Calculated properties

When In2GaAlS6 in P-6m2 (at 0.5 GPa) is calculated with rVV10, the calculated band-gap energy is 0.36 eV.
When trigonal C1 N1 Ti1 W1 in P-3m1 ((0001) plane strained biaxially by +1.5%) is calculated with SevenNet-l3i5 (machine-learned potential), the cell volume per atom is 10.4 Å3/atom.
We ran DFT (PBEsol) on tetragonal O1 Pt1 S1 in P4/nmm (with the lattice vectors of ZrOS) and found that its lowest optical phonon frequency at Γ (imaginary shown as negative) is -380.5 cm^-1.
We ran DFT (r2SCAN) on Na2O in Pn-3m (on the lattice of Ag2O) (remark: doubtful) and found that its mh* (harmonic average over directions) is 1.039 m_0.